Relaxed structures from a DFT study of these cases:
- a Ga vacancy with added H near the interface of amorphous HfO2 on amorphous InGaZnO4
- a Ga vacancy near the interface of amorphous HfO2 on amorphous InGaZnO4

They can include metastable forms and reference structures, such as a clean host or a free molecule. Learned potentials proposed many of the starting structures, and made any amorphous part.

A periodic cell (Ga19HHf40In20O160Zn20), relaxed in r2SCAN:
260
Lattice="11 0 0 0 11 0 0 0 26.3517" pbc="T T T"
O 7.857 1.024 0.088
O 6.058 8.379 0.106
In 1.727 9.3 0.239
O 4.392 5.694 0.434
O 5.184 0.08 0.465
Ga 0.866 4.337 0.719
O 3.442 8.252 0.663
In 9.521 2.166 0.895
O 10.355 5.576 0.879
Zn 5.216 2.021 1.008
O 0.207 7.943 1.125
Zn 6.972 7.485 1.594
O 7.589 9.772 1.556
O 7.17 5.407 1.698
In 4.836 9.56 1.819
In 9.692 9.566 1.846
O 0.744 10.283 1.838
In 1.865 1.038 1.92
O 0.744 2.848 1.995
O 1.842 5.374 1.975
Zn 7.248 0.595 2.065
O 3.65 2.142 2.209
Ga 8.989 5.494 2.236
In 3.64 6.595 2.208
O 8.771 7.448 2.284
O 6.634 2.418 2.355
Ga 0.655 6.771 2.488
O 9.247 0.809 2.609
O 9.205 3.641 2.66
O 5.361 7.744 2.779
O 3.199 10.431 2.829
Zn 2.94 3.77 2.893
Zn 6.187 4.202 2.939
O 1.987 7.831 3.131
O 5.835 10.88 3.389
O 4.494 4.882 3.46
O 10.443 5.925 3.629
Ga 1.608 9.618 3.584
Zn 4.188 0.918 3.743
In 0.09 3.841 3.809
Zn 8.125 2.453 3.902
O 10.313 9.277 3.903
O 1.218 0.602 4.085
O 7.651 5.978 4.518
In 9.099 7.606 4.51
In 10.164 0.376 4.566
O 1.986 4.016 4.571
In 5.779 7.198 4.761
O 3.674 6.846 4.946
Ga 6.781 10.393 4.872
O 6.702 3.274 5.039
O 7.271 8.668 4.972
O 8.109 0.712 5.198
O 10.149 2.62 5.181
O 3.684 1.689 5.421
O 2.053 9.426 5.446
In 3.628 4.833 5.555
Ga 7.238 4.811 5.892
In 1.989 0.559 6.146
Zn 5.356 2.159 6.113
Ga 2.997 8.014 6.156
O 5.626 5.621 6.304
O 5.905 0.087 6.355
O 10.912 10.761 6.426
O 9.893 7.499 6.453
O 4.742 8.497 6.747
Zn 0.36 8.803 6.734
Ga 10.592 3.017 6.939
Ga 7.674 0.98 7.077
O 0.088 4.733 7.322
O 8.334 4.853 7.37
O 1.788 7.381 7.358
Ga 9.77 6.046 7.528
O 0.939 1.882 7.627
O 3.287 4.447 7.559
Ga 4.802 10.152 7.575
O 6.414 2.256 7.742
Zn 5.566 6.974 7.72
O 9.133 2.159 7.763
O 3.055 10.676 7.834
O 8.434 10.55 7.933
Zn 1.735 5.572 8.084
In 10.337 0.358 8.412
O 7.203 7.225 8.675
O 0.494 9.561 8.678
In 7.798 3.478 8.966
O 5.829 10.502 9.051
Zn 1.975 2.15 9.185
O 4.522 6.413 9.207
In 7.582 9.165 9.172
Ga 4.184 4.512 9.26
O 10.3 6.545 9.266
Ga 2.276 9.783 9.436
Zn 5.468 1.448 9.457
O 3.877 2.632 9.563
Ga 10.901 8.242 9.87
O 3.868 8.93 9.922
O 6.095 4.481 9.989
O 2.444 5.366 10.053
O 1.99 0.325 10.404
O 9.958 0.898 10.385
O 7.087 2.032 10.359
O 9.281 8.893 10.399
Ga 3.231 7.163 10.452
O 1.594 8.139 10.53
O 9.101 3.94 10.581
In 6.345 6.588 10.578
Ga 9.678 5.67 10.789
O 1.333 2.749 10.93
Ga 5.04 9.841 11.046
O 6.588 8.777 11.055
O 4.981 0.682 11.266
In 8.229 0.713 11.446
Zn 0.423 0.33 11.564
In 3.26 1.787 11.605
Ga 1.764 4.411 11.563
O 8.231 6.423 11.627
Zn 6.705 3.42 11.771
O 4.56 6.77 11.816
O 0.118 5.272 11.864
O 3.503 3.907 12.173
In 8.731 8.608 12.449
In 9.97 3.216 12.455
O 10.555 9.838 12.508
O 4.481 9.576 12.836
O 7.983 2.265 12.917
Ga 4.228 5.378 12.983
O 7.666 10.567 13.035
O 6.131 4.649 13.13
H 0.107 8.159 13.13
O 10.831 1.477 13.175
O 10.478 7.438 13.328
O 2.642 0.905 13.373
O 2.35 6.394 13.46
O 1.145 3.832 13.568
Zn 7.855 5.84 13.618
Zn 5.798 8.521 13.589
O 7.425 7.718 13.785
O 9.507 4.652 13.932
Hf 0.445 5.747 14.067
Zn 10.399 10.669 14.127
Zn 3.219 10.18 14.151
Hf 1.449 2.074 14.468
Hf 7.409 0.985 14.617
O 4.406 5.55 14.848
O 1.951 8.809 14.873
O 5.668 2.257 15.021
Hf 5.821 4.25 15.322
Hf 3.086 7.145 15.292
O 4.843 8.263 15.306
O 8.953 10.909 15.398
O 0.675 0.275 15.546
O 7.473 5.266 15.582
O 8.463 2.411 15.715
O 2.893 2.603 15.834
O 10.348 6.04 15.847
O 6.116 10.861 15.779
O 0.125 2.762 15.934
O 1.764 5.644 15.868
Hf 9.284 4.32 16.112
O 3.392 10.736 16.078
Hf 4.54 1.283 16.492
Hf 9.985 1.177 16.597
Hf 1.375 9.688 16.714
Hf 5.897 9.087 16.834
O 7.56 8.068 16.928
O 2.458 7.818 17.215
O 10.846 8.27 17.163
O 5.538 4.282 17.3
Hf 0.656 6.414 17.43
Hf 1.8 3.363 17.461
O 10.93 4.351 17.627
O 8.38 4.678 17.899
O 5.112 7.43 17.894
O 10.433 10.616 17.86
O 5.848 1.461 18.048
Hf 6.785 6.102 18.122
Hf 9.076 8.772 18.151
O 9.328 2.006 18.32
O 3.5 2.311 18.259
O 2.28 10.261 18.37
O 1.055 1.983 18.644
O 2.147 5.134 18.579
O 5.12 9.915 18.589
O 7.937 10.395 18.593
Hf 3.545 8.502 19.026
Hf 5.248 3.241 19.119
O 8.133 7.193 19.196
Hf 9.841 3.823 19.275
O 10.61 6.115 19.314
Hf 9.65 0.453 19.659
Hf 2.562 0.855 19.674
O 5.85 5.311 19.674
O 1.673 7.777 19.729
Hf 6.309 0.257 19.776
O 9.985 8.891 20.007
O 6.845 2.508 20.165
O 4.553 1.262 20.383
Hf 1.399 5.761 20.374
O 8.622 4.798 20.508
O 0.49 0.185 20.62
O 2.976 9.928 20.646
O 0.431 4.032 20.723
O 4.279 7.594 20.668
O 9.664 2.249 20.779
O 4.187 3.827 20.771
Hf 9.273 6.706 20.893
O 8.108 0.178 20.957
Hf 0.801 9.129 21.057
O 2.269 1.999 21.387
O 5.986 9.917 21.472
Hf 4.689 5.706 21.572
Hf 7.584 3.526 21.73
O 0.165 7.012 21.77
Hf 0.375 2.248 21.871
O 7.91 7.812 21.87
O 2.564 5.924 21.991
Hf 4.132 2.329 22.304
O 6.523 5.182 22.272
Hf 4.179 9.217 22.26
Hf 7.904 9.764 22.407
O 2.079 8.676 22.63
O 10.066 9.549 22.588
O 4.024 0.221 22.843
O 6.176 2.414 22.874
O 8.957 5.6 22.854
O 5.096 7.365 23.1
O 4.157 4.274 23.198
O 8.718 2.874 23.287
Hf 1.527 6.941 23.447
O 0.599 0.808 23.458
O 0.407 3.395 23.525
Hf 7.254 6.697 23.55
O 8.503 0.101 24.041
O 7.259 8.741 24.125
O 3.263 2.123 24.297
Hf 9.684 4.411 24.364
Hf 10.397 10.412 24.388
O 3.97 9.255 24.511
O 6.111 0.294 24.564
Hf 7.298 1.981 24.577
O 0.093 6.011 24.614
O 2.953 6.313 24.707
Hf 4.112 0.236 24.867
O 5.888 5.807 24.881
O 0.593 8.623 24.899
Hf 1.194 2.055 25.005
Hf 3.99 4.325 25.161
O 8.483 6.322 25.254
Hf 4.58 7.397 25.305
O 8.231 3.578 25.642
O 5.561 3.048 25.735
Hf 7.251 10.008 25.782
O 10.779 0.805 25.93
O 10.742 3.331 25.928
Hf 10.143 7.258 25.878
O 9.284 9.244 25.939
O 2.255 3.677 26.017
O 2.372 0.376 26.109
Zn 6.827 4.8 26.255

A periodic cell (Ga19HHf40In20O160Zn20), relaxed in r2SCAN:
260
Lattice="11 0 0 0 11 0 0 0 26.3517" pbc="T T T"
O 7.864 1.031 0.077
O 6.061 8.387 0.102
In 1.727 9.309 0.242
O 4.392 5.7 0.427
O 5.182 0.082 0.464
Ga 0.872 4.342 0.72
O 3.445 8.261 0.659
In 9.519 2.172 0.895
O 10.363 5.585 0.88
Zn 5.22 2.022 1.004
O 0.211 7.952 1.123
O 7.602 9.78 1.547
Zn 6.975 7.488 1.589
O 7.176 5.415 1.694
In 4.839 9.567 1.823
O 0.739 10.294 1.84
In 1.868 1.044 1.925
In 9.691 9.567 1.852
O 0.752 2.856 1.997
O 1.845 5.38 1.977
Zn 7.252 0.596 2.077
O 3.654 2.148 2.211
Ga 8.993 5.504 2.236
In 3.642 6.602 2.193
O 8.776 7.456 2.292
O 6.63 2.423 2.351
Ga 0.657 6.777 2.487
O 9.246 0.834 2.628
O 9.211 3.652 2.659
O 5.362 7.748 2.774
O 3.196 10.438 2.828
Zn 2.942 3.777 2.894
Zn 6.185 4.207 2.922
O 1.988 7.838 3.132
O 5.832 10.875 3.406
O 4.497 4.894 3.458
O 10.45 5.932 3.634
Ga 1.605 9.625 3.588
Zn 4.191 0.922 3.743
In 0.093 3.847 3.81
Zn 8.121 2.455 3.885
O 10.319 9.288 3.912
O 1.218 0.611 4.094
O 7.659 5.984 4.521
In 9.105 7.612 4.513
In 10.165 0.386 4.578
O 1.991 4.021 4.577
In 5.788 7.198 4.751
Ga 6.78 10.394 4.889
O 6.712 3.28 5.034
O 3.683 6.86 4.954
O 7.274 8.67 4.984
O 8.112 0.711 5.22
O 10.158 2.633 5.194
O 3.693 1.691 5.425
In 3.639 4.844 5.546
O 2.054 9.438 5.451
Ga 7.244 4.814 5.889
Zn 5.368 2.162 6.105
In 1.993 0.571 6.15
Ga 3.001 8.028 6.157
O 5.634 5.629 6.31
O 5.912 0.084 6.382
O 10.914 10.771 6.444
O 9.901 7.506 6.459
Zn 0.36 8.815 6.744
O 4.736 8.51 6.767
Ga 10.602 3.028 6.947
Ga 7.676 0.984 7.093
O 0.087 4.744 7.356
O 8.339 4.866 7.372
O 1.794 7.401 7.366
Ga 9.77 6.063 7.544
O 0.946 1.893 7.638
O 3.299 4.479 7.556
Ga 4.799 10.161 7.599
O 6.422 2.272 7.732
Zn 5.559 6.987 7.72
O 9.152 2.164 7.787
O 3.051 10.692 7.85
O 8.434 10.573 7.983
Zn 1.742 5.591 8.072
In 10.348 0.367 8.434
O 7.205 7.254 8.663
O 0.483 9.557 8.699
In 7.805 3.484 8.948
O 5.819 10.51 9.087
Zn 1.928 2.167 9.225
Ga 4.191 4.514 9.247
O 4.548 6.42 9.244
In 7.579 9.177 9.207
O 10.267 6.563 9.291
Ga 2.269 9.786 9.432
Zn 5.461 1.486 9.475
O 3.839 2.652 9.579
Ga 10.892 8.245 9.906
O 3.866 8.928 9.896
O 6.098 4.464 9.974
O 2.449 5.397 10.052
O 7.137 2.012 10.322
O 1.983 0.317 10.442
O 10.029 0.821 10.447
Ga 3.236 7.18 10.462
O 1.597 8.15 10.542
O 9.285 8.949 10.454
O 9.082 3.927 10.63
In 6.368 6.573 10.551
Ga 9.644 5.671 10.817
O 1.238 2.793 10.943
Ga 5.013 9.894 11.018
O 6.544 8.774 11.088
O 4.987 0.724 11.296
In 8.234 0.68 11.408
Ga 1.728 4.455 11.534
Zn 0.444 0.125 11.63
In 3.24 1.792 11.609
O 8.193 6.433 11.605
Zn 6.871 3.398 11.757
O 0.12 5.362 11.871
O 4.58 6.746 11.882
O 3.419 3.906 12.178
In 10.07 3.12 12.404
In 8.715 8.577 12.478
O 4.366 9.502 12.745
O 10.731 9.594 12.67
O 8.045 2.191 12.918
Ga 4.441 5.209 12.89
O 7.822 10.527 13.038
O 6.149 4.488 13.13
O 10.842 1.339 13.172
O 2.676 0.932 13.399
Zn 5.603 8.264 13.361
O 2.13 6.546 13.529
O 9.987 7.196 13.541
O 1.039 3.78 13.555
O 7.299 7.697 13.795
Zn 8.271 6.082 13.86
O 9.489 4.524 13.951
H 1.266 8.777 14.013
Hf 0.348 5.735 14.061
Zn 10.266 10.626 14.125
Zn 3.394 10.256 14.18
Hf 1.415 2.028 14.487
Hf 7.405 0.965 14.618
O 4.364 5.463 14.76
O 1.865 8.849 14.78
O 5.673 2.243 15.046
O 4.743 8.21 15.185
Hf 5.871 4.236 15.286
Hf 3.053 7.004 15.252
O 8.907 10.864 15.454
O 0.643 0.258 15.555
O 7.52 5.278 15.563
O 8.418 2.368 15.741
O 6.07 10.827 15.725
O 2.859 2.553 15.841
O 0.066 2.742 15.936
O 1.759 5.537 15.919
O 10.328 5.984 15.893
O 3.379 10.685 16.082
Hf 9.302 4.244 16.166
Hf 4.537 1.261 16.501
Hf 9.966 1.145 16.615
Hf 5.818 9.02 16.722
Hf 1.298 9.719 16.787
O 7.509 8.062 16.918
O 2.404 7.853 17.113
O 10.803 8.247 17.152
O 5.563 4.295 17.267
Hf 1.815 3.373 17.464
Hf 0.651 6.402 17.451
O 10.936 4.321 17.661
O 5.062 7.381 17.826
O 8.369 4.639 17.913
O 10.497 10.597 17.862
O 5.862 1.457 18.022
Hf 6.769 6.093 18.104
Hf 9.041 8.754 18.147
O 9.347 1.982 18.336
O 3.519 2.325 18.251
O 2.273 10.267 18.377
O 5.133 9.884 18.514
O 1.081 1.985 18.648
O 2.158 5.143 18.592
O 7.985 10.418 18.579
Hf 3.563 8.483 18.998
Hf 5.269 3.237 19.106
O 8.133 7.181 19.183
Hf 9.847 3.798 19.303
O 10.609 6.111 19.315
Hf 6.312 0.238 19.738
Hf 9.666 0.422 19.681
Hf 2.579 0.863 19.683
O 5.854 5.307 19.658
O 1.673 7.772 19.679
O 9.985 8.917 19.989
O 6.859 2.503 20.149
O 4.569 1.254 20.363
Hf 1.401 5.761 20.383
O 8.631 4.787 20.521
O 0.518 0.174 20.624
O 4.282 7.579 20.633
O 3.002 9.915 20.62
O 0.437 4.031 20.732
O 9.685 2.221 20.79
O 4.215 3.817 20.769
O 8.1 0.177 20.947
Hf 9.272 6.696 20.899
Hf 0.816 9.12 21.036
O 2.285 2.002 21.386
O 5.988 9.905 21.437
Hf 4.692 5.705 21.572
Hf 7.569 3.52 21.73
O 0.173 7.024 21.753
Hf 0.392 2.24 21.882
O 7.912 7.816 21.856
O 2.568 5.93 21.99
Hf 4.19 9.218 22.246
Hf 4.146 2.327 22.308
O 6.53 5.185 22.263
Hf 7.902 9.766 22.401
O 2.084 8.682 22.609
O 10.064 9.555 22.575
O 4.034 0.217 22.834
O 6.179 2.409 22.87
O 8.971 5.623 22.855
O 5.098 7.367 23.079
O 4.162 4.275 23.197
O 8.715 2.889 23.284
O 0.611 0.807 23.458
O 0.411 3.395 23.528
Hf 7.258 6.702 23.548
Hf 1.534 6.954 23.452
O 8.507 0.107 24.03
O 7.258 8.745 24.117
O 3.268 2.118 24.292
Hf 9.689 4.418 24.363
Hf 10.398 10.414 24.38
O 3.973 9.253 24.5
O 6.114 0.297 24.564
Hf 7.306 1.983 24.583
O 0.101 6.016 24.608
O 2.959 6.322 24.698
Hf 4.116 0.232 24.863
O 5.899 5.818 24.873
O 0.604 8.626 24.89
Hf 1.201 2.055 25.011
Hf 3.998 4.333 25.165
O 8.491 6.324 25.254
Hf 4.589 7.403 25.302
O 8.241 3.582 25.643
O 5.567 3.052 25.731
Hf 7.258 10.013 25.785
O 10.779 0.808 25.924
O 10.748 3.337 25.929
Hf 10.15 7.264 25.874
O 9.29 9.245 25.924
O 2.262 3.68 26.016
O 2.374 0.38 26.108
Zn 6.837 4.809 26.249

A periodic cell (Ga19HHf40In20O160Zn20, charge -1, net moment 1 μB), relaxed in r2SCAN:
260
Lattice="11 0 0 0 11 0 0 0 26.3517" pbc="T T T"
O 7.869 1.039 0.055
O 6.056 8.384 0.098
In 1.728 9.306 0.242
O 4.382 5.698 0.43
O 5.177 0.077 0.458
Ga 0.865 4.339 0.719
O 3.444 8.258 0.663
In 9.514 2.166 0.895
O 10.359 5.583 0.876
Zn 5.23 2.013 1.008
O 0.214 7.949 1.119
O 7.609 9.779 1.532
Zn 6.977 7.487 1.588
O 7.174 5.414 1.702
In 4.847 9.566 1.825
O 0.737 10.293 1.833
In 1.869 1.041 1.925
In 9.687 9.57 1.853
O 0.755 2.854 1.993
O 1.842 5.378 1.972
Zn 7.263 0.592 2.09
O 3.655 2.144 2.207
Ga 8.99 5.506 2.24
In 3.643 6.599 2.206
O 6.637 2.426 2.338
O 8.784 7.457 2.291
Ga 0.658 6.775 2.483
O 9.264 0.834 2.625
O 9.217 3.653 2.656
O 5.367 7.747 2.776
O 3.194 10.434 2.818
Zn 2.947 3.771 2.896
Zn 6.189 4.2 2.942
O 1.987 7.836 3.132
O 5.825 10.866 3.409
O 4.493 4.894 3.456
O 10.456 5.93 3.633
Ga 1.603 9.624 3.586
Zn 4.19 0.916 3.744
In 0.098 3.848 3.807
Zn 8.125 2.453 3.875
O 10.335 9.293 3.91
O 1.229 0.614 4.088
O 7.673 5.996 4.527
In 9.118 7.619 4.511
In 10.178 0.393 4.581
O 1.995 4.027 4.574
In 5.801 7.21 4.756
O 3.692 6.865 4.947
Ga 6.789 10.405 4.885
O 6.714 3.303 5.001
O 7.29 8.681 4.976
O 8.124 0.723 5.209
O 10.175 2.635 5.194
O 3.7 1.702 5.421
O 2.071 9.443 5.442
In 3.642 4.851 5.549
Ga 7.255 4.815 5.89
Zn 5.38 2.171 6.101
In 2.009 0.571 6.152
Ga 3.017 8.035 6.154
O 5.646 5.634 6.304
O 5.918 0.105 6.363
O 10.937 10.778 6.442
O 9.92 7.514 6.45
O 4.76 8.514 6.747
Zn 0.376 8.822 6.758
Ga 10.626 3.034 6.946
Ga 7.694 0.995 7.092
O 0.109 4.753 7.342
O 8.356 4.872 7.369
O 1.81 7.407 7.361
Ga 9.789 6.069 7.534
O 0.973 1.9 7.633
O 3.303 4.488 7.556
Ga 4.822 10.166 7.589
O 6.467 2.31 7.695
Zn 5.589 6.997 7.713
O 9.183 2.169 7.787
O 3.066 10.674 7.839
O 8.466 10.572 7.953
Zn 1.754 5.605 8.093
In 10.368 0.378 8.44
O 7.232 7.266 8.655
O 0.498 9.567 8.702
In 7.833 3.489 8.956
O 5.858 10.53 9.04
Zn 1.961 2.195 9.214
O 4.564 6.426 9.219
In 7.593 9.201 9.201
Ga 4.2 4.526 9.253
O 10.311 6.569 9.272
Ga 2.3 9.787 9.442
Zn 5.471 1.461 9.467
O 3.871 2.666 9.564
Ga 10.911 8.259 9.916
O 3.905 8.947 9.928
O 6.129 4.483 10.005
O 2.477 5.391 10.067
O 7.157 2.013 10.302
O 1.992 0.325 10.429
O 10.012 0.817 10.448
In 6.391 6.611 10.548
Ga 3.269 7.186 10.462
O 1.629 8.152 10.517
O 9.294 8.92 10.465
O 9.175 3.917 10.595
Ga 9.707 5.66 10.789
O 1.287 2.796 10.937
O 6.581 8.8 11.061
Ga 5.024 9.886 11.116
O 5.013 0.724 11.309
In 8.218 0.67 11.412
Zn 0.447 0.156 11.622
In 3.266 1.78 11.597
Ga 1.748 4.45 11.567
O 8.254 6.417 11.595
Zn 6.771 3.359 11.738
O 4.599 6.725 11.843
O 0.169 5.447 11.878
O 3.464 3.895 12.198
In 10.004 3.126 12.445
In 8.722 8.546 12.505
O 10.741 9.6 12.637
O 4.385 9.446 12.805
O 7.982 2.201 12.914
Ga 4.435 5.243 12.9
O 7.816 10.53 13.049
O 6.196 4.552 13.139
O 10.807 1.354 13.181
O 2.655 0.916 13.382
O 1.054 3.781 13.522
O 2.186 6.514 13.527
Zn 5.664 8.292 13.491
Zn 7.888 5.822 13.629
O 10.271 7.455 13.664
O 7.353 7.657 13.789
O 9.471 4.584 13.912
H 1.239 8.738 14.041
Hf 0.381 5.732 14.059
Zn 10.269 10.597 14.117
Zn 3.386 10.249 14.175
Hf 1.409 2.028 14.459
Hf 7.393 0.946 14.615
O 4.365 5.468 14.77
O 1.855 8.831 14.794
O 5.649 2.224 15.044
Hf 3.056 7.016 15.267
O 4.725 8.202 15.292
Hf 5.808 4.207 15.35
O 0.635 0.255 15.547
O 8.906 10.865 15.451
O 7.447 5.228 15.608
O 8.425 2.373 15.716
O 6.062 10.817 15.745
O 2.854 2.555 15.831
O 0.076 2.752 15.92
O 1.746 5.535 15.911
O 10.315 6.007 15.856
Hf 9.258 4.281 16.117
O 3.346 10.688 16.082
Hf 4.515 1.244 16.507
Hf 9.962 1.16 16.596
Hf 5.819 9.021 16.771
Hf 1.283 9.717 16.783
O 7.501 8.035 16.936
O 2.386 7.841 17.135
O 10.79 8.245 17.157
O 5.49 4.275 17.305
Hf 1.786 3.368 17.445
Hf 0.632 6.401 17.44
O 10.908 4.333 17.632
O 10.473 10.6 17.85
O 8.36 4.636 17.91
O 5.069 7.381 17.894
O 5.84 1.452 18.032
Hf 6.76 6.086 18.12
Hf 9.028 8.746 18.149
O 9.318 1.972 18.324
O 3.483 2.303 18.252
O 2.247 10.264 18.382
O 5.099 9.896 18.538
O 1.042 1.994 18.645
O 2.134 5.133 18.584
O 7.952 10.398 18.578
Hf 3.545 8.48 19.013
Hf 5.233 3.219 19.127
O 8.121 7.172 19.198
Hf 9.83 3.79 19.276
O 10.598 6.114 19.31
Hf 6.298 0.24 19.746
Hf 9.654 0.418 19.666
Hf 2.552 0.862 19.682
O 5.845 5.289 19.678
O 1.662 7.77 19.697
O 9.974 8.925 19.986
O 6.84 2.493 20.155
O 4.549 1.26 20.369
Hf 1.388 5.755 20.378
O 8.624 4.774 20.513
O 0.503 0.175 20.618
O 2.986 9.918 20.628
O 0.415 4.032 20.728
O 4.265 7.581 20.654
O 9.671 2.216 20.776
O 4.18 3.818 20.778
O 8.094 0.17 20.941
Hf 9.263 6.679 20.903
Hf 0.798 9.121 21.044
O 2.264 2.001 21.387
O 5.98 9.905 21.446
Hf 4.682 5.702 21.578
Hf 7.559 3.517 21.727
O 0.16 7.017 21.756
Hf 0.37 2.244 21.877
O 7.91 7.81 21.859
O 2.554 5.921 21.989
Hf 4.129 2.325 22.313
O 6.521 5.182 22.269
Hf 4.178 9.216 22.252
Hf 7.897 9.761 22.398
O 2.075 8.676 22.612
O 10.069 9.547 22.571
O 4.023 0.216 22.837
O 6.165 2.408 22.865
O 8.96 5.613 22.851
O 5.093 7.366 23.087
O 4.155 4.275 23.204
O 8.71 2.882 23.276
O 0.6 0.808 23.451
O 0.401 3.395 23.526
Hf 1.527 6.948 23.451
Hf 7.249 6.702 23.553
O 8.506 0.101 24.015
O 7.254 8.745 24.115
O 3.258 2.115 24.292
Hf 9.679 4.418 24.362
Hf 10.393 10.41 24.378
O 3.964 9.253 24.503
O 6.111 0.296 24.559
Hf 7.301 1.982 24.581
O 0.093 6.012 24.607
O 2.952 6.322 24.699
Hf 4.113 0.231 24.866
O 5.895 5.816 24.881
O 0.604 8.621 24.89
Hf 1.192 2.052 25.006
Hf 3.992 4.333 25.172
O 8.489 6.329 25.248
Hf 4.584 7.401 25.311
O 8.226 3.593 25.629
O 5.558 3.048 25.729
Hf 7.258 10.015 25.788
O 10.778 0.801 25.918
O 10.736 3.331 25.928
Hf 10.148 7.264 25.874
O 9.291 9.242 25.913
O 2.251 3.681 26.009
O 2.371 0.379 26.105
Zn 6.824 4.804 26.262
